DFT results

WMo₂O₆ in #136
functional: r2SCAN+U
largest local moment: 1.67 Bohr magnetons
net magnetization: 0.00 T
E(lowest non-FM order) − E(FM): -66 meV per magnetic atom

Rb₂GdScO₄ in #57
functional: DFT (r2SCAN)
largest local moment: 6.85 Bohr magnetons
net magnetization: 0.00 T
E(lowest non-FM order) − E(FM): -2 meV per magnetic atom